Relaxed structures from a DFT study of interstitial O near the interface of amorphous Al2O3 on bixbyite In2O3(001)

They can include metastable forms and reference structures, such as a clean host or a free molecule. Learned potentials proposed many of the starting structures, and made any amorphous part.

A periodic cell (Al44In48O139, charge -1, net moment 1 μB), relaxed in r2SCAN:
231
Lattice="10.1571 0 0 0 10.1571 0 0 0 26.5713" pbc="T T T"
O 6.636 4.199 0.062
O 8.833 6.379 0.072
O 3.811 9.642 0.211
O 2.06 4.837 0.473
In 0.217 10.038 0.925
In 7.971 2.766 1.016
In 2.675 7.944 1.002
In 0.091 5.043 1.127
In 5.268 0.668 1.164
In 2.714 2.915 1.163
In 5.294 5.522 1.202
In 7.598 7.814 1.212
O 9.321 1.339 2.052
O 6.232 9.173 2.13
O 4.227 4.109 2.214
O 1.154 6.567 2.202
O 3.984 6.886 2.329
O 1.674 9.335 2.38
O 3.667 1.425 2.489
O 8.743 4.175 2.471
O 6.753 6.375 2.534
O 9.037 8.784 2.506
O 6.508 1.825 2.574
O 1.379 3.688 2.686
In 7.78 0.207 3.282
In 2.636 5.324 3.277
In 0.433 7.881 3.645
In 4.922 2.729 3.715
In 9.979 2.717 3.658
In 5.506 7.812 3.663
In 2.671 0.228 3.948
In 7.774 5.253 4.04
O 3.984 8.769 4.744
O 8.741 1.301 4.842
O 1.34 1.737 4.818
O 6.44 3.704 4.82
O 9.094 6.838 4.788
O 6.785 9.231 4.849
O 3.648 4.179 4.878
O 1.724 6.394 4.885
O 4.105 1.371 5.245
O 9.195 4.056 5.247
O 6.304 6.469 5.235
O 1.258 9.152 5.199
In 0.146 0.514 6.195
In 2.683 2.73 6.188
In 7.775 2.705 6.206
In 5.213 4.912 6.215
In 0.161 5.604 6.187
In 2.668 7.795 6.195
In 7.751 7.797 6.186
In 5.22 9.985 6.187
O 6.345 1.358 7.163
O 1.256 4.048 7.182
O 4.093 6.442 7.184
O 9.192 9.121 7.167
O 6.789 4.119 7.541
O 8.726 6.36 7.534
O 3.653 9.2 7.528
O 1.727 1.276 7.559
O 9.111 1.72 7.622
O 4.022 3.659 7.65
O 1.341 6.815 7.64
O 6.415 8.748 7.619
In 7.767 0.145 8.391
In 2.674 5.229 8.404
In 0.512 2.672 8.737
In 5.561 2.678 8.742
In 4.883 7.767 8.729
In 9.944 7.761 8.744
In 2.674 0.131 9.081
In 7.779 5.219 9.063
O 9.115 3.619 9.835
O 6.426 6.789 9.839
O 6.778 1.237 9.914
O 4.023 1.683 9.891
O 3.66 6.327 9.938
O 1.34 8.712 9.869
O 8.727 9.17 9.944
O 1.727 4.078 9.951
O 1.25 1.303 10.345
O 6.376 4.022 10.276
O 9.199 6.386 10.31
O 4.1 9.103 10.293
In 7.774 2.651 11.238
In 5.208 0.473 11.303
In 2.691 2.615 11.309
In 0.137 4.812 11.265
In 5.27 5.55 11.263
In 2.709 7.745 11.255
In 7.751 7.731 11.284
In 0.147 9.908 11.317
O 4.156 3.962 12.134
O 6.3 9.068 12.224
O 9.128 1.265 12.28
O 1.259 6.343 12.265
O 6.426 1.762 12.619
O 8.749 4.045 12.605
O 6.841 6.29 12.624
O 1.728 9.059 12.637
O 1.354 3.572 12.699
O 4.058 6.797 12.662
O 9.139 8.638 12.685
O 3.647 1.218 12.79
In 2.746 5.178 13.318
In 7.674 0.058 13.423
In 4.914 2.643 13.846
In 9.994 2.577 13.812
In 0.495 7.614 13.789
In 5.537 7.64 13.939
In 7.837 5.161 14.164
In 2.61 10.114 14.234
O 0.937 1.064 14.701
O 3.806 4.15 14.778
O 7.078 8.787 14.834
O 9.001 6.832 15.024
O 4.191 8.939 14.992
O 6.635 3.491 15.103
O 2.043 6.165 15.126
O 8.606 1.028 15.168
O 5.793 1.103 15.169
O 9.256 3.911 15.273
O 6.129 6.043 15.268
O 1.106 8.698 15.506
Al 7.215 1.927 15.771
Al 10.14 0.136 16.005
Al 8.029 8.014 16.026
Al 4.755 0.047 16.104
O 3.299 1.061 16.19
Al 2.979 4.791 16.201
Al 6.034 4.667 16.335
O 1.591 3.647 16.352
Al 1.543 7.197 16.606
Al 10.148 4.399 16.67
Al 1.973 1.94 16.934
O 10.13 6.199 16.902
O 9.141 9.039 16.967
O 4.581 4.078 17.176
O 0.582 1.036 17.352
O 7.48 4.783 17.448
O 7.049 7.529 17.367
O 7.158 2.034 17.519
O 2.705 6.017 17.485
O 5.528 9.837 17.619
O 1.407 8.247 18.157
O 9.718 3.66 18.289
Al 7.714 6.278 18.398
O 2.463 2.713 18.523
Al 7.961 3.279 18.537
Al 9.844 8.514 18.54
Al 5.903 8.252 18.63
Al 6.435 0.825 18.726
Al 4.146 3.225 18.669
O 4.161 7.799 18.833
Al 3.166 6.093 19.202
O 4.972 1.814 19.403
Al 1.015 3.388 19.356
O 9.021 7.08 19.381
Al 2.704 8.65 19.368
O 6.426 6.656 19.513
O 6.876 9.462 19.599
O 4.13 4.627 19.746
O 2.584 0.2 19.817
O 6.993 4.003 19.804
O 1.543 4.98 19.84
O 7.716 1.582 19.908
O 9.792 9.639 19.893
O 2.392 7.225 20.457
Al 0.96 0.492 20.582
O 0.481 2.215 20.563
Al 6.206 5.447 20.76
Al 8.203 10.041 20.793
Al 4.1 1.044 20.906
Al 6.744 2.649 21.035
Al 8.63 7.018 21.207
Al 1.468 5.931 21.328
O 4.725 6.219 21.495
Al 4.01 4.391 21.569
O 4.139 9.465 21.65
O 3.235 2.62 21.732
O 5.748 1.313 21.768
O 7.59 5.756 21.836
O 7.858 8.502 21.822
O 5.702 3.981 21.858
O 10.142 6.585 22.018
O 9.172 0.661 22.147
Al 9.634 2.45 22.129
O 7.995 3.03 22.23
Al 4.236 7.716 22.204
O 1.503 10.147 22.159
O 0.317 4.108 22.372
O 2.611 5.014 22.431
Al 1.9 3.341 22.916
O 2.757 7.927 23.132
Al 2.967 9.745 23.067
Al 7.098 4.285 23.181
Al 9.916 5.44 23.444
Al 7.071 8.341 23.431
Al 0.264 0.15 23.537
Al 5.762 1.166 23.527
O 0.721 1.992 23.457
O 5.379 7.791 23.613
O 4.128 0.697 24.002
O 0.023 8.602 24.033
O 6.955 10.047 24.054
O 6.169 2.75 24.174
O 8.545 4.736 24.27
O 6.16 5.362 24.26
O 8.016 7.302 24.475
O 0.897 6.189 24.639
Al 1.715 7.974 24.618
O 2.034 9.859 24.621
O 1.905 3.642 24.689
Al 4.939 6.55 24.936
O 9.55 0.955 25.12
Al 0.547 2.428 25.326
Al 2.399 5.242 25.392
Al 7.519 5.758 25.416
Al 7.954 0.336 25.454
Al 5.348 3.483 25.531
O 3.169 7.048 25.523
Al 9.46 7.788 25.468
Al 3.193 0.694 25.619
O 4.203 4.87 25.553
O 4.278 2.183 26.306
O 6.091 6.861 26.339
O 0.891 8.251 26.397
O 8.535 9.098 26.382
O 6.967 1.232 26.538
O 1.677 1.479 26.48
O 9.715 3.362 26.48

A periodic cell (Al44In48O139, charge -1, net moment 1 μB), relaxed in r2SCAN:
231
Lattice="10.1571 0 0 0 10.1571 0 0 0 26.5713" pbc="T T T"
O 9.607 3.167 0.005
O 6.572 4.008 0.148
O 1.974 4.555 0.216
O 3.876 9.424 0.323
In 2.661 7.72 0.911
In 0.099 4.938 1.028
In 7.893 2.659 1.141
In 7.594 7.716 1.137
In 0.217 9.799 1.063
In 5.272 0.538 1.248
In 2.716 2.802 1.166
In 5.299 5.39 1.18
O 9.318 1.206 2.109
O 1.183 6.411 2.134
O 6.303 9.069 2.132
O 4.199 4.005 2.229
O 3.989 6.762 2.301
O 1.72 9.129 2.408
O 3.648 1.322 2.528
O 8.764 4.12 2.482
O 6.759 6.295 2.504
O 9.066 8.628 2.467
O 6.498 1.707 2.633
O 1.382 3.602 2.645
In 7.823 0.094 3.322
In 2.647 5.22 3.293
In 0.479 7.736 3.642
In 5.503 7.723 3.644
In 9.986 2.662 3.67
In 4.906 2.656 3.75
In 2.656 0.137 3.97
In 7.782 5.205 4.037
O 3.999 8.701 4.743
O 1.346 1.689 4.828
O 6.435 3.66 4.821
O 9.098 6.791 4.797
O 6.783 9.166 4.848
O 8.739 1.254 4.866
O 3.648 4.124 4.902
O 1.728 6.334 4.874
O 6.312 6.42 5.228
O 1.245 9.095 5.203
O 4.089 1.315 5.27
O 9.203 4.016 5.255
In 0.149 0.483 6.217
In 2.681 2.692 6.22
In 7.772 2.681 6.221
In 5.214 4.884 6.231
In 0.15 5.572 6.216
In 2.667 7.763 6.207
In 7.747 7.762 6.202
In 5.224 9.947 6.195
O 6.33 1.348 7.173
O 1.264 4.038 7.203
O 4.095 6.428 7.194
O 9.176 9.107 7.17
O 8.726 6.35 7.55
O 3.635 9.196 7.535
O 1.712 1.272 7.577
O 9.111 1.717 7.64
O 6.795 4.115 7.554
O 1.331 6.808 7.643
O 6.405 8.738 7.618
O 4.019 3.652 7.67
In 7.746 0.156 8.4
In 2.678 5.236 8.434
In 0.493 2.696 8.762
In 5.57 2.698 8.774
In 4.857 7.789 8.751
In 9.944 7.779 8.76
In 2.676 0.163 9.102
In 7.76 5.245 9.092
O 6.412 6.829 9.836
O 6.789 1.281 9.936
O 4.009 1.735 9.926
O 9.111 3.664 9.863
O 1.324 8.758 9.88
O 8.719 9.209 9.933
O 1.706 4.126 9.982
O 3.626 6.385 9.961
O 6.361 4.066 10.302
O 9.185 6.433 10.329
O 4.087 9.155 10.312
O 1.248 1.362 10.351
In 5.187 0.54 11.331
In 7.785 2.714 11.281
In 0.133 4.88 11.307
In 5.244 5.614 11.284
In 2.674 7.83 11.302
In 7.726 7.795 11.291
In 0.117 9.996 11.312
In 2.671 2.683 11.35
O 4.124 4.047 12.162
O 6.284 9.145 12.226
O 1.226 6.44 12.327
O 9.179 1.379 12.368
O 6.413 1.828 12.625
O 8.751 4.123 12.641
O 6.79 6.368 12.608
O 9.098 8.771 12.647
O 4.022 6.89 12.683
O 1.687 9.204 12.659
O 3.616 1.32 12.843
O 1.352 3.653 12.759
In 7.673 0.147 13.439
In 2.718 5.287 13.383
In 0.411 7.742 13.826
In 9.989 2.734 13.945
In 4.917 2.762 13.856
In 5.498 7.769 13.936
In 7.874 5.322 14.156
In 2.553 0.089 14.3
O 3.859 4.314 14.805
O 8.901 6.998 14.856
O 6.962 8.977 14.875
O 4.166 9.087 15.004
O 1.052 1.42 15.111
O 6.708 3.618 15.064
O 8.672 1.165 15.178
O 5.805 1.29 15.191
O 2.088 6.309 15.225
O 6.125 6.209 15.283
O 9.341 4.178 15.352
O 1.127 8.931 15.434
Al 7.259 2.053 15.782
Al 7.965 8.071 15.94
Al 4.779 0.194 16.092
Al 10.146 0.189 16.101
O 3.342 1.217 16.26
Al 6.025 4.776 16.257
Al 3.054 4.934 16.276
O 1.612 3.865 16.387
Al 0.08 4.789 16.732
Al 1.674 7.328 16.689
Al 1.915 2.103 16.811
O 9.129 9.069 16.844
O 4.635 4.128 17.133
O 0.105 6.525 17.186
O 7.47 4.914 17.37
O 7.082 7.659 17.41
O 7.35 2.14 17.537
O 5.667 9.988 17.536
O 0.599 1.09 17.58
O 2.859 6.127 17.602
O 1.408 8.54 18.012
O 9.819 3.989 18.343
Al 9.803 8.134 18.318
Al 8.048 3.535 18.426
Al 7.528 6.319 18.435
O 2.447 2.865 18.508
Al 4.172 3.281 18.606
Al 5.833 8.399 18.566
Al 6.518 0.913 18.709
O 4.13 8.027 18.817
O 3.395 0.327 19.343
Al 0.439 0.667 19.328
Al 3.565 6.375 19.292
Al 2.595 8.868 19.334
O 5.215 2.07 19.43
O 6.139 6.643 19.405
Al 1.107 3.594 19.467
O 8.87 6.92 19.454
O 9.378 9.529 19.474
O 7.036 4.074 19.74
O 4.228 4.658 19.685
O 6.604 9.522 19.707
O 7.73 1.51 19.996
O 2.172 7.255 20.113
O 0.213 2.235 20.186
O 1.585 9.97 20.333
O 1.841 4.732 20.629
Al 5.922 5.387 20.649
Al 8.079 9.898 20.69
Al 4.136 1.025 20.785
Al 6.534 2.653 20.861
Al 8.509 6.834 21.246
O 4.355 6.33 21.256
O 3.16 2.422 21.539
Al 3.661 4.258 21.505
Al 1.549 6.338 21.453
Al 9.324 2.316 21.651
O 5.673 1.247 21.751
O 5.472 3.966 21.767
O 7.265 5.76 21.802
O 7.838 8.411 21.808
O 3.829 9.491 21.826
O 9.136 0.564 22.018
O 10.005 6.176 21.973
O 7.809 3.028 22.081
Al 4.007 7.735 22.244
O 0.249 3.409 22.592
O 2.355 7.314 22.758
Al 1.939 2.817 22.933
O 1.471 0.985 23.017
Al 6.936 4.256 23.078
O 2.837 4.47 23.092
Al 2.926 0.018 23.155
Al 10.147 0.062 23.377
Al 9.961 4.987 23.379
Al 6.927 8.283 23.366
Al 5.739 1.188 23.493
O 5.218 7.726 23.56
O 0.11 8.557 23.936
O 6.883 10.005 24.013
O 4.098 0.938 24.11
O 6.188 2.727 24.175
O 8.443 4.684 24.157
O 6.113 5.361 24.202
O 7.955 7.365 24.44
O 0.882 5.86 24.513
Al 1.759 7.657 24.473
O 2.536 9.296 24.592
O 1.71 3.04 24.717
O 9.473 1.018 24.784
Al 4.865 6.377 24.915
Al 2.427 4.8 25.043
Al 7.506 5.777 25.267
Al 7.92 0.325 25.393
O 3.15 6.779 25.357
Al 9.461 7.76 25.386
Al 0.466 2.177 25.59
Al 5.346 3.241 25.627
O 4.219 4.609 25.597
Al 3.231 0.421 25.718
O 6.064 6.751 26.3
O 0.894 8.051 26.301
O 8.62 9.123 26.32
O 4.25 1.966 26.434
O 1.593 1.088 26.543
O 6.944 1.153 26.536
O 8.816 6.32 26.535

A periodic cell (Al44In48O139, charge -1, net moment 1 μB), relaxed in r2SCAN:
231
Lattice="10.1571 0 0 0 10.1571 0 0 0 26.5713" pbc="T T T"
O 9.606 3.153 0
O 6.57 3.992 0.143
O 1.977 4.562 0.22
O 3.869 9.406 0.312
In 2.65 7.707 0.907
In 0.094 4.929 1.019
In 7.891 2.648 1.138
In 7.591 7.707 1.132
In 0.213 9.788 1.058
In 5.264 0.524 1.241
In 2.713 2.793 1.154
In 5.293 5.377 1.168
O 9.316 1.197 2.108
O 1.172 6.401 2.136
O 6.299 9.059 2.129
O 4.196 3.994 2.225
O 3.984 6.752 2.294
O 1.716 9.121 2.408
O 3.645 1.312 2.523
O 8.762 4.111 2.479
O 6.753 6.284 2.498
O 9.061 8.619 2.464
O 6.494 1.696 2.63
O 1.382 3.589 2.639
In 7.82 0.086 3.321
In 2.642 5.21 3.288
In 0.477 7.731 3.643
In 5.5 7.713 3.64
In 4.905 2.649 3.746
In 9.985 2.655 3.668
In 2.654 0.131 3.969
In 7.782 5.2 4.033
O 4 8.695 4.744
O 1.346 1.686 4.832
O 6.435 3.654 4.821
O 9.098 6.786 4.799
O 6.782 9.16 4.848
O 8.739 1.248 4.867
O 3.648 4.119 4.901
O 1.73 6.329 4.875
O 6.313 6.415 5.226
O 1.246 9.091 5.206
O 4.089 1.31 5.269
O 9.206 4.012 5.255
In 0.151 0.481 6.221
In 2.683 2.689 6.222
In 7.774 2.678 6.222
In 5.215 4.88 6.23
In 0.152 5.569 6.219
In 2.671 7.759 6.209
In 7.749 7.759 6.204
In 5.227 9.945 6.196
O 6.333 1.346 7.177
O 1.267 4.037 7.21
O 4.101 6.426 7.198
O 9.179 9.106 7.177
O 3.639 9.194 7.541
O 1.715 1.271 7.585
O 9.115 1.718 7.644
O 6.8 4.115 7.557
O 8.731 6.351 7.555
O 1.335 6.808 7.648
O 6.409 8.736 7.621
O 4.023 3.651 7.672
In 7.751 0.154 8.406
In 2.684 5.237 8.439
In 0.497 2.695 8.77
In 5.577 2.7 8.777
In 4.862 7.79 8.757
In 9.951 7.782 8.767
In 2.683 0.165 9.11
In 7.765 5.249 9.097
O 6.422 6.836 9.847
O 6.799 1.286 9.938
O 4.016 1.74 9.934
O 9.12 3.67 9.872
O 1.332 8.76 9.894
O 8.73 9.213 9.945
O 1.713 4.128 9.991
O 3.633 6.388 9.969
O 6.367 4.071 10.309
O 9.194 6.435 10.334
O 4.093 9.16 10.322
O 1.255 1.363 10.363
In 5.198 0.547 11.336
In 7.797 2.72 11.286
In 0.145 4.889 11.317
In 5.254 5.622 11.292
In 2.68 7.835 11.314
In 7.744 7.799 11.305
In 0.128 9.993 11.331
In 2.676 2.689 11.358
O 4.127 4.059 12.175
O 6.301 9.154 12.23
O 1.234 6.45 12.341
O 9.191 1.385 12.379
O 6.422 1.84 12.623
O 6.803 6.374 12.619
O 8.766 4.13 12.656
O 4.032 6.898 12.69
O 9.119 8.767 12.674
O 1.697 9.207 12.688
O 1.365 3.662 12.777
O 3.623 1.337 12.853
In 7.69 0.158 13.445
In 2.722 5.302 13.401
In 4.928 2.788 13.851
In 0.447 7.744 13.877
In 5.506 7.781 13.937
In 9.995 2.746 13.962
In 7.899 5.335 14.169
In 2.554 0.115 14.312
O 3.906 4.375 14.824
O 8.922 7.003 14.89
O 6.964 8.994 14.875
O 4.175 9.11 14.999
O 1.059 1.444 15.135
O 6.72 3.636 15.057
O 8.684 1.18 15.193
O 5.822 1.311 15.171
O 2.07 6.346 15.232
O 6.162 6.236 15.297
O 9.356 4.185 15.385
O 1.166 8.949 15.494
Al 7.27 2.072 15.778
Al 7.957 8.08 15.939
Al 4.786 0.23 16.065
Al 0.01 0.204 16.152
Al 6.022 4.786 16.246
O 3.362 1.258 16.257
Al 3.085 4.991 16.29
O 1.643 3.917 16.417
Al 1.718 7.381 16.733
Al 1.925 2.127 16.824
Al 0.092 4.802 16.772
O 9.128 9.065 16.84
O 4.652 4.139 17.152
O 0.167 6.53 17.242
O 7.476 4.92 17.37
O 7.043 7.698 17.406
O 7.328 2.154 17.534
O 5.651 10.03 17.52
O 0.66 1.075 17.614
O 3.045 6.268 17.554
O 1.385 8.561 18.107
Al 9.771 8.146 18.327
Al 8.034 3.533 18.437
O 9.812 3.965 18.384
Al 7.431 6.332 18.413
O 2.453 2.892 18.501
Al 5.805 8.481 18.518
Al 4.169 3.291 18.607
Al 6.525 0.927 18.701
O 4.123 8.228 18.952
O 5.917 6.537 19.248
Al 3.795 6.444 19.282
Al 0.714 0.56 19.398
O 5.1 1.962 19.402
O 8.759 6.937 19.437
O 9.41 9.565 19.444
O 2.803 0.439 19.537
Al 1.106 3.538 19.497
Al 2.509 8.782 19.501
O 6.948 4.026 19.715
O 4.197 4.628 19.731
O 6.646 9.517 19.668
O 7.709 1.528 19.992
O 2.252 7.093 20.078
O 0.304 2.131 20.23
Al 5.897 5.341 20.643
Al 4.037 1.032 20.747
O 1.811 4.632 20.703
O 1.31 9.558 20.677
Al 8.119 9.903 20.657
Al 6.513 2.624 20.886
Al 8.512 6.836 21.244
O 4.436 6.359 21.259
Al 1.571 6.27 21.444
Al 3.634 4.211 21.515
Al 9.33 2.29 21.64
O 3.142 2.405 21.582
O 5.618 1.232 21.728
O 7.26 5.75 21.736
O 5.458 3.942 21.784
O 7.835 8.411 21.793
O 3.799 9.482 21.774
O 10.008 6.164 21.949
O 9.099 0.558 22.03
O 7.81 3.024 22.066
Al 4.019 7.729 22.245
O 0.224 3.391 22.611
O 2.368 7.28 22.736
O 1.458 0.989 23.035
Al 1.917 2.816 22.952
Al 2.908 0.008 23.131
Al 6.923 4.237 23.076
O 2.838 4.469 23.111
Al 10.141 0.041 23.356
Al 9.949 4.982 23.369
Al 6.926 8.295 23.355
Al 5.719 1.178 23.472
O 5.215 7.749 23.569
O 0.11 8.54 23.926
O 6.876 10.009 24.002
O 4.087 0.913 24.096
O 8.426 4.686 24.14
O 6.176 2.716 24.164
O 6.105 5.369 24.175
O 7.953 7.367 24.424
Al 1.753 7.635 24.444
O 0.869 5.856 24.503
O 2.538 9.268 24.564
O 1.706 3.041 24.731
O 9.469 0.998 24.776
Al 4.861 6.376 24.906
Al 2.431 4.801 25.045
Al 7.496 5.784 25.25
O 3.141 6.757 25.339
Al 7.914 0.318 25.384
Al 9.46 7.753 25.378
Al 0.459 2.158 25.581
Al 5.344 3.221 25.627
O 4.228 4.6 25.606
Al 3.224 0.396 25.701
O 6.063 6.741 26.289
O 0.89 8.047 26.299
O 8.611 9.113 26.313
O 4.243 1.947 26.424
O 1.589 1.069 26.531
O 6.937 1.145 26.53
O 8.809 6.313 26.522

A periodic cell (Al44In48O139), relaxed in r2SCAN:
231
Lattice="10.1571 0 0 0 10.1571 0 0 0 26.5713" pbc="T T T"
O 6.423 4.037 0.163
O 1.905 4.503 0.263
O 3.837 9.487 0.361
In 2.641 7.782 0.959
In 7.835 2.707 1.119
In 0.042 4.975 1.083
In 7.568 7.776 1.14
In 0.178 9.846 1.069
In 5.256 0.586 1.252
In 2.658 2.795 1.262
In 5.316 5.461 1.279
O 9.283 1.259 2.093
O 1.17 6.448 2.138
O 6.278 9.114 2.136
O 4.159 4.052 2.236
O 3.977 6.813 2.348
O 1.687 9.185 2.415
O 8.707 4.148 2.48
O 6.771 6.361 2.531
O 9.044 8.673 2.467
O 3.632 1.35 2.558
O 6.472 1.752 2.626
O 1.332 3.655 2.692
In 7.798 0.137 3.325
In 2.628 5.26 3.325
In 9.946 2.683 3.687
In 0.456 7.777 3.652
In 5.498 7.776 3.678
In 4.891 2.694 3.767
In 2.641 0.163 3.999
In 7.77 5.239 4.064
O 1.328 1.715 4.832
O 6.424 3.69 4.825
O 9.087 6.821 4.8
O 3.983 8.739 4.761
O 8.72 1.279 4.869
O 3.636 4.154 4.911
O 1.708 6.374 4.881
O 6.772 9.203 4.856
O 6.302 6.451 5.24
O 1.231 9.12 5.212
O 4.082 1.347 5.282
O 9.188 4.044 5.259
In 0.139 0.507 6.226
In 2.67 2.714 6.228
In 7.762 2.707 6.234
In 5.207 4.909 6.244
In 0.143 5.595 6.224
In 2.657 7.789 6.221
In 7.742 7.79 6.213
In 5.213 9.979 6.213
O 6.327 1.372 7.182
O 1.256 4.057 7.2
O 4.088 6.452 7.193
O 9.173 9.127 7.173
O 8.723 6.372 7.55
O 3.633 9.214 7.544
O 1.71 1.285 7.582
O 9.107 1.737 7.64
O 6.79 4.138 7.554
O 1.328 6.825 7.647
O 6.401 8.763 7.623
O 4.016 3.671 7.672
In 7.747 0.174 8.402
In 2.677 5.252 8.431
In 0.501 2.707 8.763
In 5.566 2.713 8.776
In 4.861 7.8 8.752
In 9.947 7.796 8.761
In 2.678 0.173 9.11
In 7.77 5.256 9.09
O 6.42 6.837 9.831
O 6.789 1.287 9.942
O 4.019 1.735 9.922
O 9.118 3.674 9.85
O 1.331 8.764 9.885
O 8.724 9.226 9.931
O 1.722 4.13 9.973
O 3.636 6.388 9.957
O 6.373 4.07 10.295
O 9.198 6.447 10.327
O 4.095 9.158 10.316
O 1.258 1.373 10.359
In 5.2 0.538 11.332
In 2.701 2.689 11.346
In 7.788 2.714 11.267
In 0.151 4.888 11.286
In 5.255 5.611 11.273
In 2.693 7.822 11.296
In 7.731 7.811 11.276
In 0.123 10.007 11.303
O 4.161 4.035 12.162
O 6.293 9.143 12.24
O 1.251 6.431 12.332
O 9.175 1.375 12.368
O 6.435 1.824 12.643
O 8.756 4.122 12.601
O 6.814 6.374 12.592
O 9.103 8.784 12.641
O 1.697 9.196 12.649
O 1.367 3.658 12.726
O 4.044 6.873 12.679
O 3.662 1.308 12.837
In 2.75 5.262 13.372
In 7.671 0.146 13.451
In 0.421 7.753 13.779
In 4.969 2.731 13.895
In 10.001 2.733 13.885
In 5.545 7.721 13.93
In 7.894 5.309 14.116
In 2.607 0.06 14.256
O 3.817 4.212 14.795
O 8.952 6.985 14.844
O 7.002 8.943 14.893
O 1.098 1.422 15.016
O 4.19 9.013 14.984
O 6.798 3.534 15.139
O 8.722 1.125 15.207
O 5.873 1.217 15.239
O 6.157 6.093 15.24
O 2.207 6.318 15.24
O 9.402 4.22 15.256
O 1.143 8.911 15.433
Al 7.311 1.972 15.876
Al 8.05 8.063 15.94
Al 0.011 0.184 16.049
Al 4.815 0.104 16.07
O 3.385 1.156 16.173
Al 6.179 4.728 16.312
Al 3.123 4.952 16.268
O 1.641 3.906 16.353
Al 1.976 2.121 16.623
Al 0.099 4.843 16.635
Al 1.715 7.351 16.643
O 9.167 9.078 16.909
O 4.724 4.136 17.096
O 0.144 6.57 17.161
O 7.113 7.515 17.316
O 0.691 1.109 17.452
O 7.589 4.788 17.465
O 2.855 6.115 17.646
O 5.549 9.84 17.59
O 7.413 1.981 17.655
O 1.499 8.548 18.027
O 9.918 4.043 18.231
O 2.591 2.822 18.334
Al 9.888 8.145 18.348
Al 7.671 6.274 18.404
Al 4.297 3.212 18.522
Al 5.888 8.204 18.527
Al 8.206 3.376 18.574
Al 6.497 0.722 18.748
O 4.176 7.949 18.982
Al 0.838 0.638 19.139
Al 1.293 3.753 19.123
O 4.994 1.788 19.385
Al 3.381 6.219 19.407
O 6.254 6.52 19.368
Al 2.652 8.708 19.357
O 8.95 6.952 19.46
O 6.935 9.247 19.48
O 4.345 4.564 19.637
O 9.762 9.576 19.584
O 2.505 0.272 19.707
O 6.954 3.809 19.765
O 0.659 2.273 19.974
O 9.324 2.373 19.964
O 7.412 1.237 20.231
O 1.984 4.94 20.206
O 2.107 7.361 20.317
Al 5.965 5.25 20.566
Al 8.226 9.793 20.651
Al 3.868 1.04 20.765
Al 6.366 2.513 20.956
O 4.272 6.265 21.207
Al 8.55 6.769 21.255
Al 3.648 4.274 21.386
O 3.027 2.518 21.455
Al 1.655 6.194 21.643
O 7.31 5.634 21.729
O 5.358 1.251 21.812
Al 9.083 2.259 21.754
O 5.391 3.956 21.803
O 7.878 8.357 21.806
O 3.677 9.482 21.764
O 9.2 0.514 22.019
O 10.046 6.11 21.994
O 7.576 2.851 22.247
Al 3.966 7.721 22.189
O 0.082 3.371 22.492
O 2.429 4.687 22.661
Al 1.785 2.869 22.783
O 1.498 0.986 22.939
O 2.389 7.346 22.887
Al 6.847 4.244 23.118
Al 2.933 10.153 23.217
Al 6.915 8.323 23.346
Al 0.026 0.07 23.411
Al 9.925 4.963 23.403
Al 5.686 1.224 23.524
O 5.19 7.773 23.493
O 0.086 8.563 23.954
O 6.883 10.056 23.973
O 4.083 0.903 24.181
O 6.072 2.769 24.226
O 8.39 4.688 24.165
O 6.081 5.437 24.178
O 7.917 7.405 24.445
O 1.614 3.169 24.575
O 0.822 5.881 24.57
Al 1.726 7.713 24.553
O 2.434 9.372 24.669
O 9.479 1.071 24.767
Al 4.791 6.396 24.909
Al 2.281 4.871 25.156
O 4.062 4.62 25.314
Al 7.459 5.827 25.257
Al 7.908 0.375 25.372
Al 9.42 7.789 25.402
O 3.103 6.846 25.477
Al 0.442 2.275 25.575
Al 5.198 3.297 25.631
Al 3.183 0.483 25.77
O 5.991 6.76 26.302
O 0.841 8.086 26.337
O 8.587 9.171 26.307
O 1.555 1.191 26.536
O 6.918 1.183 26.52
O 4.169 2.027 26.466
O 8.758 6.356 26.543
O 9.546 3.241 26.55
